Computed values

PBE0@PBE predicts that monoclinic Na2H2SbCl in #6 has a computed minimum direct band gap of 2.067 eV.
GW (G0W0@PBE) gives half-Heusler TiPtGe in F-43m (+1.6% uniaxial strain along [001]) a computed minimum direct band gap of 2.082 eV.
LAK predicts that trigonal Y2O2Se in #164 (+1% uniaxial strain parallel to [0001]) has a hole effective mass (harmonic mean over directions) of 0.715 mₑ, an E_strain of 0.820 meV atom⁻¹ and an axial stress under uniaxial loading (tensile positive) of 1.616 GPa.
PBE gives a sheet of WPI (strained -1.5% along both in-plane axes) (remark: doubtful) a density of states N(E) averaged over approximately E_F ± 0.2 eV of 0.593 states/eV per atom.
GFN1-xTB (tight binding) gives trigonal Sn3Ge2Si in #156 a frequency of the lowest Γ-point optical mode (negative values denote imaginary frequencies) of 27.79 1/cm.
PBE predicts that orthorhombic SnS in #62 (-1% uniaxial strain parallel to [001]) has a computed minimum direct band gap of 0.844 eV. As measured, unstrained SnS (orthorhombic, Pnma) has a smallest direct gap of 1.3 eV (approximate).
r²SCAN gives PbFe2HfO6 in R32 (remark: not the ground state) a highest spin magnetic moment among all atomic sites of 4.132 Bohr magnetons.
PET-OMAD-S (machine-learned potential) gives CuAu-ordered AlGaAs2 in P-4m2 (remark: without LO-TO splitting) a highest-frequency Γ mode without LO–TO splitting of 357 1/cm.
optB88-vdW gives trigonal AlGaN2 in #156 a frequency of the lowest Γ-point optical mode (negative values denote imaginary frequencies) of 184.5 1/cm.
PBEsol gives cubic HfSi in #221 a formation enthalpy of -0.32 eV per atom. When HfSi (Pnma) is measured, the formation enthalpy is -142.26 kJ/mol.
r²SCAN+D4 gives B4 MgO ([1-100]–[0001] shear strain: +1.8%) a frequency of the lowest Γ-point optical mode (negative values denote imaginary frequencies) of 198.5 1/cm, a mean clamped-ion dielectric constant of 2.817 and an isotropically averaged refractive index n(λ → ∞) of 1.679. In experiments on unstrained MgO (Fm-3m), the electronic permittivity is 3.01 and the refractive index is 1.7 (approximate).
PBEsol gives orthorhombic TaTi in #65 (ε = -2.4% along [100], all other strain components zero) (remark: without LO-TO splitting) a highest-frequency Γ mode without LO–TO splitting of 169 1/cm.
PBE predicts that α-quartz SiO2 in P3121 (-1.5% biaxial strain in the (0001) plane) has a unit cell dimension a of 4.947 Å, a length of lattice vector c of 5.539 Å, a theoretical density of 2.550 g/cm3, an average nearest-neighbor distance ⟨d_NN⟩ of 1.635 Å, a shortest O–X distance (X in the first shell) of 1.635 Å and a first-shell O bond distance (max.) of 1.639 Å. When unstrained SiO2 (α-quartz, P3121) is measured, a = 4.9, c = 5.397 Å (single crystal). When unstrained SiO2 (β-quartz (low-temperature form, trigonal), P3121) is measured, the density is 2.65 g/cm³ (293 K).
revPBE predicts that Fe6PtGe in P4/mmm (-2.4% uniaxial strain along [001]) has a density of states N(E) averaged over approximately E_F ± 0.2 eV of 0.742 states/eV per atom, a spin polarization near E_F of -30.73 % and a highest spin magnetic moment among all atomic sites of 2.620 Bohr magnetons.
PBEsol predicts that tetragonal MoLa2O6 in #121 (remark: doubtful) has a m_e* of 2.01 mₑ.
PBEsol gives cubic Co2Ta in #227 a bulk modulus K of 272 GPa.
PBEsol predicts that Zr3N in R-3c (-0.75% biaxial strain in the (0001) plane) has an average volume per atom of 17.5 Å³ per atom.
MACE-MPA-0+D3(BJ) (machine-learned potential) predicts that rhombohedral Zn2Mg3O5 in #166 has a modulus of rigidity (Hill average) of 92.36 GPa, an E_VRH of 234.4 GPa, a stiffness matrix element C11 of 309.9 GPa, a stiffness matrix element C12 of 103.2 GPa, a stiffness matrix element C13 of 94.04 GPa and a stiffness matrix element C33 of 319.0 GPa.
HSE06 gives Ga2AlBAs4 in P3m1 (-4.5% uniaxial strain along [1-100], other dimensions held) (remark: doubtful: the step to a band edge, which was taken from another method's bands, may not hold here) a computed band-gap energy of 0.45 eV.
GW (G0W0@PBEsol) gives ScAlN2 in P3m1 (on the lattice of AlGaN2) a computed minimum direct band gap of 4.359 eV.
r²SCAN+D3(BJ) predicts that triclinic V4AgLuO12 in #2 (remark: doubtful) has a hole effective mass (harmonic mean over directions) of 7.169 mₑ.
PET-OMat-S (machine-learned potential) gives tetragonal CdKSb in #129 (+2% (001) biaxial strain) an E_strain of 3.326 meV atom⁻¹ and an average in-plane stress (tensile positive) of 0.770 GPa.
PBE predicts that cubic Li in #229 has a density of states N(E) averaged over approximately E_F ± 0.2 eV of 0.481 states/eV per atom, a ⟨v_F⟩ of 8.348 10⁵ m/s, a modulus of rigidity (Hill average) of 4.45 GPa, an E_VRH of 12.10 GPa, a stiffness matrix element C11 of 15.24 GPa and a stiffness matrix element C12 of 13.77 GPa. When it is measured, the shear modulus is 4.2 GPa (β (bcc, A2)), the Young's modulus is 11.7 GPa (bcc), the C11 is 13.4 GPa (bcc, single crystal) and the C12 is 11.3 GPa (bcc, single crystal, 195 K, adiabatic).
PBEsol+U predicts that ilmenite-type MnSnO3 has a highest spin magnetic moment among all atomic sites of 4.543 Bohr magnetons.